We ran DFT-r2SCAN on near-interfacial V_O defect with one S atom added, a-HfO2 on a-InGaZn4O7 (in the amorphous HfO2, 0.2 Å away from interface 1) (remark: one site in one model; a metastable level in HSE06; includes a wider rearrangement of the stack; the same calculation in HSE06 missed its lab check) and found that its transition level above valence band of amorphous InGaZn4O7 (+3/+2) is 0.99 eV and its transition level above valence band of amorphous InGaZn4O7 (+1/0) is 0.67 eV.
We ran HISS on O-vacancy defect near the interface of an amorphous Al2O3 film on amorphous InGaZn4O7 (in the amorphous Al2O3, 0.2 Å away from interface 1) (remark: one site in one model; a metastable level in HSE06; a nearby site is lower; a lower state of another sort isn't counted; a lower structure may be missing; the same calculation in HSE06 missed its lab check) and found that its transition level above valence band of amorphous InGaZn4O7 (+2/+1) is 3.36 eV.